Computed values

| compound | symmetry | system | functional | computed band gap [eV] | lab value |
|---|---|---|---|---|---|
| Gd₀.₃₇₅Y₀.₆₂₅VO₄ | I4₁/amd | random solid solution | HSE06 | 4.49 | - |
| AsNV₃ | Cmcm | - | r2SCAN | 0.00 | band gap 0 eV (filled Re3B type, a metal, no gap) |
| Cu₀.₅Ag₁.₅O | Pn3̄m | random solid solution | HSE06 | 1.19 | - |
| GaSb₀.₃₇₈As₀.₆₂₂ | F4̄3m | random solid solution | HSE06 | 0.96 | - |
| Sr0.7Ca1.3CuO3 | Immm | random alloy | HSE06 | 3.22 | - |
| Cu₂.₆₆₇Ag₀.₃₃₃AsS₄ | Pmn2₁ | random solid solution | HSE06 | 0.95 | - |
| YLaO₃ | Ia3̄ | random solid solution | HSE06 | 5.16 | - |
| In₀.₉₃₃Ru₀.₀₆₇Sb | F4̄3m | random solid solution | HSE06 | 0.54 | - |
| Co₀.₇₅Mg₀.₂₅F₂ | P4₂/mnm | random solid solution | HSE06 | 5.00 | - |